First-principles data

Sr2Pd2Ga (100) surface in Immm, 8.6 Å thick | r2SCAN | DOS near E_F (about ±0.2 eV) 0.615 states/eV per atom
BaPdAs in P-6m2, (11-20) surface, 8.6 Å film | TM | work function φ 3.22 eV